Calculated properties

Sc on Ga's site at the perfect basal screw dislocation in GaN in P63mc (Burgers vector 1/3⟨11-20⟩, line along ⟨11-20⟩, core structure: shuffle set, in the middle of a six-membered ring, one defect per 12.7 Å of line) was studied in r2SCAN (remark: this method missed its lab check in Si), where its dislocation binding energy for a Fermi level 0.16 eV above the valence band maximum, positive if attractive equals 1.00 eV and its dislocation binding energy for a Fermi level 2.15 eV above the valence band maximum, positive if attractive equals 1.00 eV.